Simulation summary

With TASK, we obtain for a two-dimensional crystal of AsP₅ (remark: doubtful) an electron affinity of 3.84 eV.